{"compound": "a-InGaZnO (In:Ga:Zn = 2:3:1)", "system": "O atom (bonded to 1 In and 2 Ga; 2.86 Å from the defect) at an O vacancy (charge +2; the missing O was bonded to 2 In and 2 Ga; nearest metals Ga at 2.2 Å, In at 2.4 Å, In at 2.5 Å, Ga at 3.0 Å and Ga at 3.3 Å)", "method": "r2SCAN", "remark": "such values missed their lab check; a learned potential made the glass", "¹⁷O C_Q [MHz]": 5.72, "quadrupolar asymmetry parameter η_Q": 0.84}
{"compound": "amorphous In-Zn mixed oxide with a molar In-to-Zn ratio of 5:1", "system": "O atom (bonded to 4 In at 2.14 to 2.29 Å), defect-free, quenched sample 3", "method": "r2SCAN with semicore states", "remark": "such values missed their lab check; a learned potential made the glass", "¹⁷O C_Q [MHz]": 1.62}
{"compound": "amorphous Ga2O3", "system": "O atom (bonded to 3 Ga; 3.81 Å from the defect) at an O vacancy (charge +2; the missing O was bonded to 2 Ga; nearest metals Ga at 2.5 Å, Ga at 2.9 Å, Ga at 3.2 Å, Ga at 3.4 Å and Ga at 3.6 Å)", "method": "HSE06 on r2SCAN geometries", "remark": "such values missed their lab check; a learned potential made the glass; includes a lasting rearrangement of the glass", "¹⁷O C_Q [MHz]": 6.35}
{"compound": "amorphous In-Ga mixed oxide with a molar In-to-Ga ratio of 2:1", "system": "O atom (bonded to 1 In and 2 Ga; 2.60 Å from the defect) at interstitial H (charge +1; as a hydroxyl; nearest metals Ga at 2.2 Å, Ga at 2.5 Å, In at 2.7 Å, In at 2.8 Å and Ga at 2.8 Å)", "method": "r2SCAN", "remark": "such values missed their lab check; a learned potential made the glass", "¹⁷O C_Q [MHz]": -4.28, "quadrupolar asymmetry parameter η_Q": 0.89}
{"compound": "a-InGaZnO (In:Ga:Zn = 1:4:1)", "system": "O atom (neighbours Ga at 1.86 Å (which has 4 O), Ga at 1.94 Å (4 O), Zn at 2.07 Å (5 O), In at 2.35 Å (6 O); 3.4 Å from the defect) at an O vacancy holding one H (charge -1; as H on metal; the missing O was bonded to 1 In and 2 Ga; nearest metals In at 1.8 Å, Ga at 1.8 Å, Ga at 2.4 Å, Ga at 3.2 Å and Ga at 3.3 Å)", "method": "LAK on r2SCAN geometries", "remark": "such values missed their lab check; a learned potential made the glass; metals trap two of the electrons, and in HSE06 such forms are almost never as stable as charge +1", "¹⁷O C_Q [MHz]": 2.82, "quadrupolar asymmetry parameter η_Q": 0.43}
{"compound": "amorphous In-Ga mixed oxide with a molar In-to-Ga ratio of 3:1", "system": "O atom (bonded to 2 In and 1 Ga; to 3 In and 1 Ga without the defect; 3.21 Å from the defect) at interstitial H (charge -1; as H on metal; nearest metals In at 1.8 Å, In at 1.9 Å, In at 3.0 Å, In at 3.1 Å and In at 3.1 Å)", "method": "r2SCAN", "remark": "such values missed their lab check; a learned potential made the glass; usually not the lowest form at this charge", "¹⁷O C_Q [MHz]": 3.04, "quadrupolar asymmetry parameter η_Q": 0.43}
{"compound": "amorphous In-Ga mixed oxide with a molar In-to-Ga ratio of 1:1", "system": "O atom (bonded to 1 In and 2 Ga; 3.64 Å from the defect) at an O vacancy (charge +2; the missing O was bonded to 4 In; nearest metals In at 2.1 Å, In at 2.2 Å, In at 2.2 Å, In at 2.2 Å and Ga at 3.4 Å)", "method": "LAK on r2SCAN geometries", "remark": "such values missed their lab check; a learned potential made the glass", "¹⁷O C_Q [MHz]": 3.49}
{"compound": "amorphous Ga-Zn mixed oxide with a molar Ga-to-Zn ratio of 1:1", "system": "O atom (bonded to 1 Ga and 3 Zn; 2.89 Å from the defect) at interstitial H (charge -1; as a hydroxyl; nearest metals Zn at 2.5 Å, Ga at 2.5 Å, Zn at 2.5 Å, Ga at 2.6 Å and Ga at 3.0 Å)", "method": "HSE06 on r2SCAN geometries", "remark": "such values missed their lab check; a learned potential made the glass; metals trap two of the electrons; includes a lasting rearrangement of the glass", "¹⁷O C_Q [MHz]": 4.73}
{"compound": "amorphous Ga-Zn mixed oxide with a molar Ga-to-Zn ratio of 1:2", "system": "O atom (bonded to 1 Ga and 3 Zn; 3.06 Å from the defect) at an O vacancy holding one H (charge -1; as H on metal; the missing O was bonded to 4 Zn; nearest metals Zn at 1.8 Å, Zn at 1.8 Å, Zn at 2.0 Å, Zn at 2.2 Å and Ga at 3.1 Å)", "method": "LAK on r2SCAN geometries", "remark": "such values missed their lab check; a learned potential made the glass; it may ionize in a larger cell; metals trap two of the electrons, and in HSE06 such forms are almost never as stable as charge +1", "¹⁷O C_Q [MHz]": -3.11}
{"compound": "amorphous In-Zn mixed oxide with a molar In-to-Zn ratio of 1:2", "system": "O atom (bonded to 4 Zn; to 5 Zn without the defect; 3.43 Å from the defect) at interstitial H (charge -1; as a hydroxyl; nearest metals Zn at 2.2 Å, Zn at 2.4 Å, Zn at 2.5 Å, Zn at 2.5 Å and Zn at 2.6 Å)", "method": "LAK on r2SCAN geometries", "remark": "such values missed their lab check; a learned potential made the glass; it may ionize in a larger cell; metals trap two of the electrons, and in HSE06 such forms are almost never as stable as charge +1; includes a lasting rearrangement of the glass", "¹⁷O C_Q [MHz]": -2.48}
{"compound": "a-InGaZnO (In:Ga:Zn = 4:1:1)", "system": "O atom (bonded to 3 In; 2.85 Å from the defect) at an O vacancy with one H 3.2 Å away (charge -1; as H on metal; the missing O was bonded to 2 In, 1 Ga and 1 Zn; the metals nearest to the vacant site are Ga at 1.5 Å, In at 1.9 Å, In at 2.1 Å, Ga at 3.7 Å and In at 3.8 Å)", "method": "HSE06 on r2SCAN geometries", "remark": "such values missed their lab check; a learned potential made the glass; it may ionize in a larger cell; metals trap two of the electrons, and in HSE06 such forms are almost never as stable as charge +1; includes a lasting rearrangement of the glass", "¹⁷O C_Q [MHz]": 4.64}
{"compound": "amorphous Ga-Zn oxide (Ga:Zn = 5:1)", "system": "O atom (bonded to 2 Ga and 1 Zn; to 3 Ga and 1 Zn without the defect; 2.91 Å from the defect) at an O vacancy (charge 0; the missing O was bonded to 2 Ga and 1 Zn; nearest metals Zn at 1.6 Å, Ga at 1.7 Å, Ga at 1.7 Å, Ga at 3.2 Å and Ga at 3.7 Å)", "method": "HSE06 on r2SCAN geometries", "remark": "such values missed their lab check; a learned potential made the glass", "¹⁷O C_Q [MHz]": 4.60}
{"compound": "amorphous In-Zn mixed oxide with a molar In-to-Zn ratio of 2:1", "system": "O atom (bonded to 4 In; 3.42 Å from the defect) at interstitial H (charge -1; as a hydroxyl; nearest metals In at 2.4 Å, In at 2.7 Å, In at 2.7 Å, In at 2.8 Å and Zn at 2.8 Å)", "method": "r2SCAN", "remark": "such values missed their lab check; a learned potential made the glass; the structure isn't a minimum in HSE06; it may ionize in a larger cell; metals trap two of the electrons, and in HSE06 such forms are almost never as stable as charge +1", "¹⁷O C_Q [MHz]": 3.19, "quadrupolar asymmetry parameter η_Q": 0.33}
{"compound": "amorphous In-Ga oxide (In:Ga = 1:2)", "system": "O atom (neighbours Ga at 1.94 Å (which has 5 O), In at 2.20 Å (6 O), In at 2.22 Å (5 O), In at 2.46 Å (5 O); 1.55 Å from the defect) at an O vacancy (charge 0; the missing O was bonded to 2 In and 1 Ga; nearest metals Ga at 1.6 Å, In at 1.7 Å, In at 2.7 Å, In at 2.9 Å and Ga at 3.4 Å)", "method": "LAK on r2SCAN geometries", "remark": "such values missed their lab check; a learned potential made the glass", "¹⁷O C_Q [MHz]": -2.03, "quadrupolar asymmetry parameter η_Q": 0.21}
{"compound": "amorphous In-Zn mixed oxide with a molar In-to-Zn ratio of 1:3", "system": "O atom (bonded to 4 Zn; 3.68 Å from the defect) at interstitial H (charge +1; as a hydroxyl; nearest metals Zn at 2.4 Å, In at 2.5 Å, Zn at 2.5 Å, In at 2.6 Å and Zn at 3.0 Å)", "method": "r2SCAN", "remark": "such values missed their lab check; a learned potential made the glass; the sign means little, as η is near 1", "¹⁷O C_Q [MHz]": -1.13, "quadrupolar asymmetry parameter η_Q": 0.98}
{"compound": "amorphous In-Ga mixed oxide with a molar In-to-Ga ratio of 1:5", "system": "O atom (bonded to 1 In and 2 Ga; 3.77 Å from the defect) at an O vacancy (charge +2; the missing O was bonded to 3 Ga; nearest metals Ga at 1.8 Å, Ga at 1.9 Å, Ga at 3.3 Å, Ga at 3.5 Å and Ga at 3.6 Å)", "method": "r2SCAN", "remark": "such values missed their lab check; a learned potential made the glass; includes a lasting rearrangement of the glass; the sign means little, as η is near 1", "¹⁷O C_Q [MHz]": 4.00, "quadrupolar asymmetry parameter η_Q": 0.98}
{"compound": "amorphous Ga-Zn oxide (Ga:Zn = 2:1)", "system": "O atom (bonded to 2 Ga and 1 Zn; 2.66 Å from the defect) at an O vacancy (charge 0; the missing O was bonded to 2 Ga and 1 Zn; nearest metals Ga at 1.4 Å, Ga at 1.7 Å, Zn at 2.1 Å, Ga at 3.5 Å and Ga at 3.8 Å)", "method": "HSE06 on r2SCAN geometries", "remark": "such values missed their lab check; a learned potential made the glass", "¹⁷O C_Q [MHz]": 6.10}
{"compound": "a-InGaZnO (In:Ga:Zn = 3:2:1)", "system": "O atom (bonded to 2 In and 1 Ga at 2.00 to 2.18 Å), defect-free, quenched sample 8", "method": "r2SCAN with semicore states", "remark": "such values missed their lab check; a learned potential made the glass", "¹⁷O C_Q [MHz]": 4.93}
{"compound": "a-InGaZnO (In:Ga:Zn = 10:1:1)", "system": "O atom (bonded to 3 In at 2.05 to 2.12 Å), defect-free, quenched sample 7", "method": "LAK on r2SCAN geometries", "remark": "such values missed their lab check; a learned potential made the glass", "¹⁷O C_Q [MHz]": -4.67}
{"compound": "a-InGaZnO (In:Ga:Zn = 2:1:3)", "system": "O atom (bonded to 2 In, 1 Ga and 1 Zn; 3.15 Å from the defect) at an O vacancy (charge 0; the missing O was bonded to 2 In and 2 Zn; nearest metals In at 1.3 Å, Zn at 2.1 Å, In at 2.4 Å, Zn at 3.1 Å and Zn at 3.1 Å)", "method": "LAK on r2SCAN geometries", "remark": "such values missed their lab check; a learned potential made the glass", "¹⁷O C_Q [MHz]": -2.45}
{"compound": "amorphous In-Ga-Zn oxide (In:Ga:Zn = 1:3:2)", "system": "O atom (bonded to 1 In and 2 Ga; 3.26 Å from the defect) at an O vacancy with one H 3.6 Å away (charge -1; as H on metal; the missing O was bonded to 1 Ga and 3 Zn; the metals nearest to the vacant site are Zn at 1.2 Å, Ga at 1.6 Å, Zn at 2.4 Å, Ga at 3.0 Å and Ga at 3.5 Å)", "method": "HSE06 on r2SCAN geometries", "remark": "such values missed their lab check; a learned potential made the glass; metals trap two of the electrons, and in HSE06 such forms are almost never as stable as charge +1", "¹⁷O C_Q [MHz]": 5.72}
{"compound": "a-InGaZnO (In:Ga:Zn = 3:1:1)", "system": "O atom (bonded to 3 In and 1 Zn at 1.97 to 2.26 Å), defect-free, quenched sample 5", "method": "LAK on r2SCAN geometries", "remark": "such values missed their lab check; a learned potential made the glass; the sign means little, as η is near 1", "¹⁷O C_Q [MHz]": -1.37}
{"compound": "amorphous In-Ga-Zn oxide (In:Ga:Zn = 1:3:6)", "system": "O atom (bonded to 1 Ga and 2 Zn; to 1 In, 1 Ga and 2 Zn without the defect; 3.04 Å from the defect) at an O vacancy holding one H (charge -1; as H on metal; the missing O was bonded to 1 In, 1 Ga and 2 Zn; nearest metals Zn at 1.9 Å, Zn at 2.0 Å, Ga at 2.0 Å, In at 2.2 Å and Zn at 2.8 Å)", "method": "LAK on r2SCAN geometries", "remark": "such values missed their lab check; a learned potential made the glass; it may ionize in a larger cell; metals trap two of the electrons, and in HSE06 such forms are almost never as stable as charge +1", "¹⁷O C_Q [MHz]": 4.69}
{"compound": "amorphous In2O3", "system": "O atom (bonded to 4 In at 2.12 to 2.55 Å), defect-free, quenched sample 5", "method": "r2SCAN with semicore states", "remark": "such values missed their lab check; a learned potential made the glass", "¹⁷O C_Q [MHz]": -1.75}
{"compound": "amorphous InGaZnO4", "system": "O atom (bonded to 3 In and 1 Zn; 2.85 Å from the defect) at an O vacancy with one H 2.4 Å away (charge -1; as H on metal; the missing O was bonded to 3 In and 1 Ga; the metals nearest to the vacant site are Ga at 1.4 Å, In at 1.9 Å, In at 2.1 Å, In at 2.5 Å and Ga at 3.4 Å)", "method": "r2SCAN", "remark": "such values missed their lab check; a learned potential made the glass; it may ionize in a larger cell; metals trap two of the electrons, and in HSE06 such forms are almost never as stable as charge +1", "¹⁷O C_Q [MHz]": 3.47, "quadrupolar asymmetry parameter η_Q": 0.23}
{"compound": "amorphous Ga-Zn mixed oxide with a molar Ga-to-Zn ratio of 1:5", "system": "O atom (bonded to 1 Ga and 2 Zn; 3.51 Å from the defect) at an O vacancy (charge 0; the missing O was bonded to 2 Ga and 1 Zn; nearest metals Ga at 1.6 Å, Ga at 1.8 Å, Zn at 2.5 Å, Zn at 3.0 Å and Zn at 3.4 Å)", "method": "HSE06 on r2SCAN geometries", "remark": "such values missed their lab check; a learned potential made the glass", "¹⁷O C_Q [MHz]": 5.94}